DFT results

Formula & Symmetry & Functional & Magnetization M [μB per atom] \\
\hline
CuMgInTe3 & C222 & r2SCAN+rVV10 & 0.00 \\
RuSi$_{4}$P$_{4}$ & P1 & r2SCAN+rVV10 & 0.00 \\
YHf$_{2}$N$_{3}$ & P$\bar{3}$m1 & r2SCAN+rVV10 & 0.00 \\
Ag$_{4}$In$_{3}$Al(SeO$_{4}$)$_{8}$ & C2/m & r2SCANh & 0.00 \\
Ti$_{2}$CrB$_{6}$ & P6/mmm & r2SCAN & 0.22 \\
Ge$_{3}$P$_{4}$ & P$\bar{4}$3m & r2SCAN+rVV10 & 0.00 \\
TcGa31Sb8As24 & R3m & r2SCAN+rVV10 & 0.00 \\
HgCd$_{2}$Te$_{3}$ & I$\bar{4}$m2 & r2SCAN+rVV10 & 0.00 \\
Fe$_{13}$Ga$_{3}$ & Amm2 & r2SCAN & 2.11 \\
Ti$_{2}$Ni$_{3}$Ir$_{3}$ & P4mm & r2SCAN+rVV10 & 0.00 \\
SrIn2As2 & P63/mmc & r2SCAN & 0.00 \\
MgZnSn$_{2}$As$_{2}$P$_{2}$ & C2 & r2SCAN & 0.00 \\